{"compound": "interstitial H in non-crystalline In-Ga oxide of metal ratio In:Ga = 1:2", "system": "mean across O sites with 4 Ga in the first coordination shell", "method": "DFT (r2SCAN)", "remark": "a learned potential made the glass; not checked against measurements", "energy offset from the mean O site, q = +1 [eV]": 0.43}
{"compound": "vacant O site in amorphous InGaZnO4", "system": "averaged over the O sites of 2 In + 2 Zn type", "method": "DFT (r2SCAN)", "remark": "a learned potential made the glass; not checked against measurements", "energy offset from the mean O site, q = +2 [eV]": -0.16}
{"compound": "missing oxygen atom in amorphous In-Ga-Zn oxide with In, Ga and Zn in the atomic ratio 3:1:2", "system": "averaged over O sites coordinated by 1 In, 2 Ga and 1 Zn", "method": "DFT (r2SCAN)", "remark": "a learned potential made the glass; not checked against measurements", "energy offset from the mean O site, q = +2 [eV]": -0.47}
{"compound": "interstitial H in non-crystalline In-Zn oxide of metal ratio In:Zn = 1:1", "system": "averaged over the O sites of 1 In + 3 Zn type", "method": "DFT (r2SCAN)", "remark": "a learned potential made the glass; not checked against measurements", "energy offset from the mean O site, q = +1 [eV]": -0.04}
{"compound": "interstitial H in amorphous In-Ga-Zn oxide (In:Ga:Zn = 3:2:1)", "system": "mean over O sites bonded to 3 Ga", "method": "DFT (r2SCAN)", "remark": "a learned potential made the glass; not checked against measurements", "energy offset from the mean O site, q = +1 [eV]": 0.27}
{"compound": "interstitial H in amorphous In-Zn oxide (In:Zn = 1:2)", "system": "mean over O sites bonded to 4 In", "method": "DFT (r2SCAN)", "remark": "a learned potential made the glass; not checked against measurements", "energy offset from the mean O site, q = +1 [eV]": 0.18}
{"compound": "an O vacancy in amorphous In-Ga-Zn oxide (In:Ga:Zn = 3:1:1)", "system": "mean over O sites bonded to 1 In + 1 Ga + 1 Zn", "method": "DFT (r2SCAN)", "remark": "a learned potential made the glass; not checked against measurements", "energy offset from the mean O site, q = +2 [eV]": -0.07}
{"compound": "missing oxygen atom in amorphous In-Ga-Zn oxide with In, Ga and Zn in the atomic ratio 2:1:2", "system": "averaged over the O sites of 1 In + 3 Zn type", "method": "DFT (r2SCAN)", "remark": "a learned potential made the glass; not checked against measurements", "energy offset from the mean O site, q = +2 [eV]": -0.20}